According to harmonic transition-state theory on optB88-vdW//rev-vdW-DF2, the MoSi2(10-11) surface reaction SiF2N(CH3)2* → SiFN(CH3)2* + F* (hexagonal crystal structure, Si-terminated slab) (remark: the same calculation in rev-vdW-DF2 missed its lab check on barriers; the surface itself rearranges; the barrier may be too low, as DFT didn't follow the whole path) has a log₁₀ of the forward rate constant kf (s⁻¹) at 200 °C of 4.8, a log₁₀ of the forward rate constant kf (s⁻¹) at 300 °C of 6.2, a log₁₀ of the forward rate constant kf (s⁻¹) at 400 °C of 7.2 and a log10 of the reverse rate coefficient in s⁻¹ per surface site at 300 °C, for unit coverages of the reacting species of 7.3.
According to harmonic transition-state theory on rev-vdW-DF2, HBr* → Br* + H* on N-precovered Mo(110) (8.0 N/nm²) (1.12 nm² cell) (remark: this method missed its lab check on clean surfaces' barriers; the layer rearranges into a higher form than its reference, and a lower one may exist; the barrier may be far too high, as the top wasn't joined to the reactant; no saddle, as the path falls straight to the products) has a log₁₀ of the forward rate constant kf (s⁻¹) at 200 °C of 8.1, a log₁₀ of the forward rate constant kf (s⁻¹) at 300 °C of 9.1, a log₁₀ of the forward rate constant kf (s⁻¹) at 400 °C of 9.7 and a log10 of the reverse rate coefficient in s⁻¹ per surface site at 300 °C, for unit coverages of the reacting species of -0.8.
According to harmonic transition-state theory on RPBE//rev-vdW-DF2, the reaction TiBr4* → TiBr3* + Br* on N/Ti-terminated TiN(100) has a log₁₀ of the forward rate constant kf (s⁻¹) at 200 °C of 3.6, a log₁₀ of the forward rate constant kf (s⁻¹) at 300 °C of 5.3, a log₁₀ of the forward rate constant kf (s⁻¹) at 400 °C of 6.4, a log10 of the reverse rate coefficient in s⁻¹ per surface site at 300 °C, for unit coverages of the reacting species of 8.1 and a log₁₀ of the surface reaction probability per collision from the gas phase at 300 °C of 0.0.
According to harmonic transition-state theory on RPBE//rev-vdW-DF2, the reaction CH3C(C)C(C)CHCHCC* + O* → CH2C(C)C(C)CHCHCC* + OH* on the Ru(0001) surface has a log10(kf/s⁻¹) at 200 °C, per site at unit coverages of -1.6, a log10(kf/s⁻¹) at 300 °C, per site at unit coverages of 0.9, a log10(kf/s⁻¹) at 400 °C, per site at unit coverages of 2.6 and a log10 of the reverse rate coefficient in s⁻¹ per surface site at 300 °C, for unit coverages of the reacting species of 8.0.
According to harmonic transition-state theory on r2SCAN+rVV10//rev-vdW-DF2, the surface reaction TiF4* + AlCl2* → AlCl2F* + TiF3* on the Al-terminated γ-TiAl(110) surface (remark: the same calculation in rev-vdW-DF2 missed its lab check on barriers; the slab's lower magnetic state isn't used) has a log10(kf/s⁻¹) at 200 °C, per site at unit coverages of 6.7, a log10(kf/s⁻¹) at 300 °C, per site at unit coverages of 7.8 and a log10(kf/s⁻¹) at 400 °C, per site at unit coverages of 8.5.
According to harmonic transition-state theory on r2SCAN+rVV10//rev-vdW-DF2, the reaction SiCl3* → SiCl2* + Cl* on Ir(111) (remark: the same calculation in rev-vdW-DF2 missed its lab check on barriers) has a log₁₀ of the forward rate constant kf (s⁻¹) at 200 °C of 9.0, a log₁₀ of the forward rate constant kf (s⁻¹) at 300 °C of 9.6, a log₁₀ of the forward rate constant kf (s⁻¹) at 400 °C of 10.0 and a log10 of the reverse rate coefficient in s⁻¹ per surface site at 300 °C, for unit coverages of the reacting species of 4.3.
At the harmonic transition-state theory on r2SCAN+rVV10//rev-vdW-DF2 level, the surface reaction CH2CHC* → CHCHC* + H* on the Ni-terminated δ-Ni2Si(100) surface (axes b < a < c) (remark: the same calculation in rev-vdW-DF2 missed its lab check on barriers) shows a log₁₀ of the forward rate constant kf (s⁻¹) at 200 °C of 3.8, a log₁₀ of the forward rate constant kf (s⁻¹) at 300 °C of 5.4, a log₁₀ of the forward rate constant kf (s⁻¹) at 400 °C of 6.5 and a log10 of the reverse rate coefficient in s⁻¹ per surface site at 300 °C, for unit coverages of the reacting species of 4.8.
According to harmonic transition-state theory on rev-vdW-DF2, CH* ⟶ C* + H* on NiSi2(111) with Si termination (remark: this method missed its lab check on barriers) has a log₁₀ of the forward rate constant kf (s⁻¹) at 200 °C of -3.6, a log₁₀ of the forward rate constant kf (s⁻¹) at 300 °C of -0.7, a log₁₀ of the forward rate constant kf (s⁻¹) at 400 °C of 1.5 and a log10 of the reverse rate coefficient in s⁻¹ per surface site at 300 °C, for unit coverages of the reacting species of 7.5.